DFT results

r2SCAN+rVV10 predicts that amorphous ZrO2-Al2O3-HfO2 (24.9 mol% HfO2 and 18.3 mol% Al2O3, balance ZrO2) (remark: a learned potential made the glass) has a vibrational specific heat (harmonic, T = 500 K) of 0.523 kJ/(kg K) and a vibrational specific heat (harmonic, T = 600 K) of 0.544 kJ/(kg K).